Computed values

PBEsol run on (010) Sr2Ga2Ge surface (#12), d_slab = 6.3 Å finished: specific surface energy = 0.78 J/m2
HSE06 run on Zr2TiGeO8 (#12) finished: calculated largest energy gap near the Fermi level = 3.166 eV, calculated HOMO-LUMO gap = 3.166 eV
HSE06 run on (001) IrAsTe surface (#14), d_slab = 12.4 Å finished: electron affinity (EA) = 4.47 eV
PBEsol run on (100) ordered Cd0.5Hg0.5S surface (#33), d_slab = 10.8 Å finished: specific surface energy = 0.29 J/m2
PBEsol run on CoNi3Cu2Al6 (#99) finished: near-Fermi-level density of states (DOS, window half-width ≈ 0.4 eV) = 0.351 states/eV per atom, spin polarisation of the electronic states near the Fermi level = 3.52 %, highest spin magnetic moment among all atomic sites = 0.376 μB
rSCAN run on (101) BaPbCl4 surface (#123), d_slab = 4.1 Å (remark: doubtful: it includes the strain energy of another functional's geometry) finished: specific surface energy = 0.22 J/m2
r2SCAN+D3(BJ)-ATM run on Ta3Mo13 (Pm-3m) (remark: doubtful) finished: near-Fermi-level density of states (DOS, window half-width ≈ 0.4 eV) = 0.436 states/eV per atom
PET-OMAD-S (machine-learned potential) run on Nb6CP2 (#12), neutral niobium-site vacancy (14-fold site), supercell size: 27 atoms, reference: pure elements finished: ΔE_f = 3.37 eV
PET-OMat-S (machine-learned potential) run on SrCa3Mg (#221), zinc substituting for magnesium, substitution level 1/6 finished: ΔE_sub = -0.14 eV
HSE06 run on Zr2Pt2GaBi (I-42d), (110) surface, 8.9 Å film finished: valence band maximum below the vacuum level = 3.97 eV
BLYP run on (100) Ca2Pt2Pd2P3 surface (#119), d_slab = 8.2 Å finished: vacuum work function = 3.93 eV
N12-SX run on ordered Ga0.5Al0.5P0.875As0.125 (#1), neutral interstitial hydrogen, calculated in a cell of 32 atoms finished: calculated largest energy gap near the Fermi level = 1.579 eV, calculated HOMO-LUMO gap = 0.000 eV
HSEsol run on BaMnPF (#129) finished: highest spin magnetic moment among all atomic sites = 3.503 μB
PBEsol run on Sc5IrPt4 (#123) (remark: doubtful: the cell is unstable against strain in DFT) finished: elastic stiffness constant C11 = 153.6 GPa, elastic stiffness constant C12 = 187.7 GPa, elastic stiffness constant C13 = 134.5 GPa, elastic stiffness constant C33 = 201.5 GPa, elastic stiffness constant C44 = 63.22 GPa
HSE06 run on SnSi4C (#156) finished: calculated largest energy gap near the Fermi level = 0.542 eV, calculated HOMO-LUMO gap = 0.542 eV
HSE06 run on (100) Sc2RuZn4 surface (#129), d_slab = 6.7 Å finished: near-Fermi-level density of states (DOS, window half-width ≈ 0.2 eV) = 0.360 states/eV per atom
r2SCAN run on ZrRhAs (#157), neutral interstitial hydrogen, calculated in a cell of 27 atoms finished: largest displacement magnitude among host-lattice atoms = 0.250 Å
TASK run on Sn2PbGeSeTe3 (#6) finished: effective mass of electrons = 0.15 m₀
SOGGA run on Ti6C3N2 (C2/m), Cl substituting for C (site 1 of 2), 1 in 9 finished: near-Fermi-level density of states (DOS, window half-width ≈ 0.4 eV) = 0.361 states/eV per atom
PBEsol run on TaIrZn2 (I-4m2), (100) surface, 8.3 Å film finished: specific surface energy = 2.15 J/m2
HSE06 run on Nb6Zr2VCr3 (Cmmm) finished: formation energy from the elements = 0.36 eV atom⁻¹
BLYP+D3 run on K2PbSn2Se4 (#12), antimony substituting for tin, substitution level 1/12 (remark: doubtful: it includes the strain energy of another functional's geometry) finished: ΔE_sub = 1.02 eV
SevenNet-l3i5 (machine-learned potential) run on Hg3Zn4Te7 (#8) finished: modulus of rigidity (Hill average) = 15.57 GPa, Hill-averaged Young's modulus = 41.23 GPa, Voigt-Reuss-Hill Poisson ratio ν_VRH = 0.324
PBEsol run on Sc4Cu4Al4InSn3 (#71) finished: near-Fermi-level density of states (DOS, window half-width ≈ 0.4 eV) = 0.398 states/eV per atom, modulus of rigidity (Hill average) = 59.43 GPa, Hill-averaged Young's modulus = 147.1 GPa, ω_max(Γ) of the simulation cell = 335.0 cm^-1, ΔE_mix vs. Pmmm ScCuAlSn and Pmmm ScCuAlIn = -4.532 meV atom⁻¹, Voigt-Reuss-Hill Poisson ratio ν_VRH = 0.238